## TaAl2 intermetallic [No. 62]
DFT (r2SCAN) results
ΔEf: -0.32 eV/atom